amorphous In-Zn oxide (In:Zn = 1:5), In atom (neighbours O at 2.06, 2.19, 2.21 and 2.28 Å; nearest metal Zn at 2.79 Å; 1.96 Å from the defect) with the most spin in its sphere at an O vacancy (charge +1; the missing O was bonded to 2 In and 2 Zn; nearest metals In at 2.0 Å, Zn at 2.1 Å, In at 2.5 Å, Zn at 2.6 Å and Zn at 3.4 Å) / r2SCAN meta-GGA (remark: not checked against measurements; a learned potential made the glass; it may ionize in a larger cell; this method's Ga and In couplings were 30 to 70% too small in two measured radicals; the isotropic part lacks core polarization; this form is never the stable one in HSE06) / ¹¹⁵In hyperfine tensor average (A_xx + A_yy + A_zz)/3 3814 MHz / weakest principal hyperfine coupling to the indium-115 nucleus 3739 MHz / intermediate-magnitude principal value of the ¹¹⁵In hyperfine tensor 3744 MHz / ¹¹⁵In A-tensor principal value (largest by absolute value) 3960 MHz
non-crystalline In–Ga–Zn oxide with [In]:[Ga]:[Zn] = 1:1:4, In atom (neighbours O at 2.11, 2.16, 2.19, 2.30, 2.31 and 2.33 Å; nearest metal Zn at 3.01 Å; 4.56 Å from the defect) at an O vacancy (charge +1; the missing O was bonded to 1 Ga and 2 Zn; nearest metals Zn at 1.8 Å, Ga at 1.9 Å, Zn at 2.3 Å, Zn at 3.5 Å and Zn at 3.6 Å) / LAK on r²SCAN geometries (remark: not checked against measurements; a learned potential made the glass; the isotropic part lacks core polarization; this form is never the stable one in HSE06) / ¹¹⁵In hyperfine tensor average (A_xx + A_yy + A_zz)/3 40.6 MHz / weakest principal hyperfine coupling to the indium-115 nucleus 37.5 MHz / intermediate-magnitude principal value of the ¹¹⁵In hyperfine tensor 38.0 MHz / ¹¹⁵In A-tensor principal value (largest by absolute value) 46.1 MHz